GeSi$_2$N$_4$ in Pm, #6, (010) plane strained biaxially by -2.25%
functional: GFN1-xTB (tight binding)
conduction-band effective mass: 0.84 m0

YScMgO$_4$ in Aem2, #39
functional: DFT-LDA
calculated E$_g$^dir: 3.510 eV

TaLi$_5$Se$_5$ in C2/m, #12
functional: DFT (PBE)
average distance from the Se site to its first coordination shell: 2.627 Å

NbBiBa$_2$O$_6$ in P4/mmm, #123, at 10 GPa
functional: r2SCAN meta-GGA
a: 4.200 Å
cell parameter along the c axis: 8.371 Å
theoretical density: 7.564 g/cc
average nearest-neighbor distance ⟨d$_{NN}$⟩: 2.211 Å
distance from niobium to the closest atom in its first coordination shell: 1.906 Å
distance from Nb to its farthest first-shell neighbor: 2.100 Å